With r2SCAN+rVV10, we obtain for La6ZnSb2 (space group P-62m) a La 5d contribution to N(E_F) in states per eV per La atom of 0.64, a La 4f contribution to N(E_F) in states per eV per La atom of 0.070, a Zn 3d contribution to N(E_F) in states per eV per Zn atom of 0.015, a Sb 5s contribution to N(E_F) in states per eV per Sb atom of 0.007 and a Sb 5p contribution to N(E_F) in states per eV per Sb atom of 0.15.

With r2SCAN, we obtain for Ag5Eu (space group P6/mmm, hexagonal) a Eu 5d contribution to N(E_F) in states per eV per Eu atom of 0.89, a Eu 4f contribution to N(E_F) in states per eV per Eu atom of 0.33 and an Ag 4d contribution to N(E_F) in states per eV per Ag atom of 0.054.

Calculations on Mg4Pd5Bi (space group P4/mmm) with r2SCAN yield a Pd 4d contribution to N(E_F) in states per eV per Pd atom of 0.18, a Bi 6s contribution to N(E_F) in states per eV per Bi atom of 0.073 and a Bi 6p contribution to N(E_F) in states per eV per Bi atom of 0.53.

With r2SCAN, we obtain for AuRh2La4 (space group I-42d, tetragonal) a La 5d contribution to N(E_F) in states per eV per La atom of 1.10, a La 4f contribution to N(E_F) in states per eV per La atom of 0.12, a Rh 4d contribution to N(E_F) in states per eV per Rh atom of 0.25 and an Au 5d contribution to N(E_F) in states per eV per Au atom of 0.076.

With r2SCAN, we obtain for AlPtPdNi (space group Pmmm, orthorhombic) a Ni 3d contribution to N(E_F) in states per eV per Ni atom of 1.00, a Pd 4d contribution to N(E_F) in states per eV per Pd atom of 0.35, a Pt 5d contribution to N(E_F) in states per eV per Pt atom of 0.40 and an Al 3p contribution to N(E_F) in states per eV per Al atom of 0.11.

With r2SCAN, we obtain for Eu5Si3 (space group I4/mcm, tetragonal) a Eu 5d contribution to N(E_F) in states per eV per Eu atom of 0.29, a Eu 4f contribution to N(E_F) in states per eV per Eu atom of 0.91 and a Si 3p contribution to N(E_F) in states per eV per Si atom of 0.34.

Calculations on Cu9Ni2La (space group I4_1/amd, tetragonal) with r2SCAN yield a La 5d contribution to N(E_F) in states per eV per La atom of 0.87, a La 4f contribution to N(E_F) in states per eV per La atom of 0.060, a Ni 3d contribution to N(E_F) in states per eV per Ni atom of 0.67 and a Cu 3d contribution to N(E_F) in states per eV per Cu atom of 0.13.

With r2SCAN, we obtain for NiAs-type MoN a Mo 4d contribution to N(E_F) in states per eV per Mo atom of 0.70 and a N 2p contribution to N(E_F) in states per eV per N atom of 0.16.